Calculated properties

We ran DFT-r2SCAN on tetragonal ScGaAl₂N₄ (P4̄2m) ((001) plane strained biaxially by +1.6%, remaining dimensions unchanged) and found that its calculated band-gap energy is 3.38 eV.
We ran DFT-PBEsol on Mn3NiN (P-4m2) (+2.4% biaxial strain in the (001) plane) and found that its calculated band-gap energy is 0.00 eV.
When tetragonal NaMgAs (P4/nmm) ((001)-plane biaxial strain: -2.25%) is calculated with PBE0, the calculated band-gap energy is 2.50 eV.
We ran HSE06@PBE on Cd3HgZn2S6 (Cm) (+2.4% uniaxial strain along [100]) and found that its calculated band-gap energy is 1.81 eV.
We ran mBJ on AgPS3 (C2/m) and found that its calculated band-gap energy is 1.96 eV.
When α-Ge₃N₄ is calculated with PBE+D3(BJ), the calculated band-gap energy is 2.24 eV.
We ran HSE06@PBE on orthorhombic NaLaZr₂O₆ (Pmm2) (pressure: 6 GPa) and found that its calculated band-gap energy is 5.42 eV.
We ran DFT-PBEsol on orthorhombic GeZrO₄ (Cmmm) (+2% [010] uniaxial strain, lateral dimensions fixed) and found that its calculated band-gap energy is 1.33 eV.